DFT results

- reaction Ta((CH3)3CN)(N(CH3)2)3(NH3)* → Ta((CH3)3CN)(N(CH3)2)3(NH2)* + H* on N-terminated ε-TaN(10-11): optB88-vdW//rev-vdW-DF2 (remark: the same calculation in rev-vdW-DF2 missed its lab check; further bonds break past the saddle) activation barrier from the adsorbed reactant 0.40 eV
- β-Si₃N₄, C_{N}–Hᵢ center, charge 0, Cs symmetry, atom: the defect's H, with 1 C as neighbours: r2SCAN meta-GGA single-atom (Einstein) wavenumber (stiffest axis, with all other atoms held) 2828 cm-1, single-atom (Einstein) wavenumber (middle axis, with all other atoms held) 1120 cm-1, single-atom (Einstein) wavenumber (softest axis, with all other atoms held) 953 cm-1
- Cu (111), bare, tetrakis(dimethylamido)hafnium adsorbed on a full inhibitor layer of iodoethane (bound by EtI → C2H5* + I*; 2.7 per nm²), in-plane cell area 1.48 nm², pressure of the gas 10 Pa: transition-state theory on rev-vdW-DF2//r²SCAN+rVV10 (remark: not checked against measurements; with estimated vibrations) log10 of the equilibrium fractional coverage by the intact molecule, ignoring reactions (250 °C) -10.0
- the reaction MoF6* + SiI3* → MoF5* + SiFI3* on Si-terminated Mo3Si(110): RPBE//rev-vdW-DF2 (remark: this method puts whole depositions too far uphill) reaction energy (each species adsorbed separately) -0.47 eV
- the gas-phase reaction Ni(acac)2 + HF → NiF(acac) + Hacac, acac: acetylacetonato: ωB97M-V//PBE0-D3(BJ) (remark: not checked against measurements; unsure, as CCSD(T) disagrees; spin-contaminated; a ground state's spin is unsure) reaction enthalpy at 298 K 75.1 kJ/mol, Gibbs energy of reaction at 298 K and 1 bar 48 kJ/mol, Gibbs energy of reaction at 500 K and 1 bar 28 kJ/mol, Gibbs energy of reaction at 700 K and 1 bar 10 kJ/mol
- monoclinic HfO₂ in No. 14, F_{O}–Hᵢ center, charge -1, spin 1/2, on the O site with 3 Hf at a mean 2.08 Å, about C1 symmetry, nucleus: O with 3 Hf at 2.01 to 2.11 Å, 3.53 Å from the atom with the most spin: r²SCAN on HSE06 geometries (remark: this charge is never the stable one) quadrupole coupling eQVzz/h of ¹⁷O 0.85 MHz, net spin on the atom (in its Voronoi cell) 0.055 electrons
- Cu2O(100) with 5.6 bridging OH per nm² (a model of copper's native oxide), reaction O-H* + Ru(tmm)(CO)3 → O-Ru(CO)3(tmm·H)* (Ru(tmm)(CO)3 = tricarbonyl(trimethylenemethane)ruthenium) at a full inhibitor layer of bis(dimethylamino)dimethylsilane (bound by SiMe2(NMe2)2 + H* → SiC4H12N* + C2H7N; 1.4 per nm²), less one molecule per cell,, 1.43 nm² cell, gas at 10 Pa: transition-state theory on HSE06-D3(BJ)//r²SCAN+rVV10 (remark: not checked against measurements; with estimated vibrations) log10 of the rate constant of the reaction from the adsorbed state in s⁻¹ (250 °C) 4.0
- bare Pnma-NiSi(010) (shortest cell edge along b), C atom (in C2H6Al; bonded to 3 H and Al) of reacted AlMe3 (split into C2H6Al (on Ni and Si) and CH3 (on Si)), coverage 0.89 × 10¹⁴ cm⁻²: PBEsol ΔSCF on r²SCAN+rVV10 geometries (remark: not checked against measurements; the thin slab distorts; the surface is metastable, as it has a lower form; other products may be lower) core-level C 1s binding-energy shift (relative to C bonded to 3 H and Al in gaseous AlMe3, after adding the adsorbate-free surface's work function) -1.45 eV